Zr₃C₂Sn (space group P6₃/mmc), neutral C vacancy defect (VC), 36-atom supercell by DFT-HSE06 → density of states within about 0.4 eV of the Fermi level 0.299 states/eV per atom
VNCl₄ (space group P1̄), N-site O (O_{N}), 1/6 substitution by LC-ωPBE → calculated widest gap near the Fermi level 7.958 eV, calculated gap between filled and empty levels 7.958 eV, net spin moment of the cell 1 μB
Ti₄NiAgAl₆ (space group Imm2), neutral Al vacancy defect (VAl) (site 2 of 6), 24-atom supercell by DFT-PBEsol → density of states within about 0.4 eV of the Fermi level 0.800 states/eV per atom, spin polarisation near the Fermi level -0.99 %, net spin moment of the cell 0.724 μB, largest spin moment on one atom 0.144 μB
Sr5Ca2 (space group C2/c) by DFT-PBEsol → energy of formation 0.02 eV/atom
PtPdAgAl (space group P4mm), neutral Pd on the Ag site (PdAg), 32-atom supercell, referenced to the pure elements by DFT-r2SCAN → defect formation energy 0.04 eV
CoNi2 (space group I41/amd) by PET-OMat-S (machine-learned potential) → lowest optical phonon at the zone centre (negative if imaginary) 110.8 cm⁻¹
YRh₂Sn(101̄0) surface (space group P6₃/mmc), 11.5-Å-thick slab by DFT-r2SCAN → surface energy 1.71 J/m2
palladium(311) surface (space group Fm3̄m), 10.5-Å-thick slab by DFT-HSE06 → density of states within about 0.2 eV of the Fermi level 1.112 states/eV per atom
Cu₂InO₄ (space group I4₁/a) by AM05 → density of states within about 0.4 eV of the Fermi level 0.482 states/eV per atom
Ag₄Al₃ (space group R3m), neutral interstitial Ag (Agᵢ), 28-atom supercell by DFT-PBEsol (remark: doubtful) → density of states within about 0.4 eV of the Fermi level 0.258 states/eV per atom
Na₂PtSe₂(100) surface (space group Cmc2₁), 7.4-Å-thick slab by DFT-r2SCAN → calculated band gap 0.86 eV
RbAuCdS₂(001) surface (space group Pcca), 3.5-Å-thick slab by DFT-r2SCAN → surface energy 0.31 J/m2
InSiTe₃, Si-site Ga (GaSi) in a sheet, 1/6 substitution by DFT-r2SCAN → work function 5.59 eV
CdI2-type silicon disulfide, Si-site Nb (NbSi), 1/9 substitution by rVV10 (remark: doubtful: the moment doesn't fit the electron count, so bands are partly filled on this k-mesh) → calculated widest gap near the Fermi level 0.762 eV, calculated gap between filled and empty levels 0.000 eV
Sr₃Cu₉Al₂ (space group C2/m), Cu-site Ni (NiCu) (4-fold site), 1/18 substitution by PET-OMat-S (machine-learned potential) → substitution energy 0.01 eV
WMo₃S₃Se₅ (space group Cm), neutral Mo vacancy defect (VMo) (next to 4 S and 2 Se), 24-atom supercell by HSE06+D3(BJ) → calculated widest gap near the Fermi level 0.452 eV, calculated gap between filled and empty levels 0.452 eV
IrCo₇ (space group Fm3̄m), neutral Co vacancy defect (VCo) (next to 10 Co and 2 Ir), iridium-rich, 32 atoms/cell by DFT-r2SCAN → defect formation energy 1.77 eV
Cs2HgI4 (space group P21), Se substituting for I (site 3 of 4), 1 in 16 by DFT-r2SCAN → lattice constant a 7.971 Å, lattice constant b 8.211 Å, lattice constant c 11.21 Å, mean distance from the doped site to its nearest neighbour 2.535 Å, change in volume per atom -2.760 %
V₂CS(112̄0) surface (space group R3̄m), 9.1-Å-thick slab by HISS (remark: doubtful: this k-mesh is coarse for a metal) → work function 4.25 eV
Cu₂Au₇ (space group P3̄1m) by DFT-r2SCAN → energy of formation -0.01 eV/atom
Mg₄IrCu₂, (0001) thin film, ~14 Å thick, indexed on the ordered crystal's axes, outermost Mg replaced by In by DFT-PBEsol → mean distance to the nearest neighbour 2.624 Å, height between the outermost atoms 12.48 Å, distance from a replaced site to the nearest atom of the rest of the film 2.720 Å
Y₆Rh₅Ga(001) surface (space group Immm), 14.5-Å-thick slab by DFT-HSE06 → calculated band gap 0.00 eV
Cd₃ZnS₃Te (space group R3m), Te-site Cl (ClTe), 1/4 substitution by OFR2 (remark: doubtful: it includes the strain energy of another functional's geometry) → substitution energy -0.10 eV
ZrAgAl(101̄0) surface (space group P6̄2m), 11.7-Å-thick slab by PET-OMAD-S (machine-learned potential) → surface energy 1.84 J/m2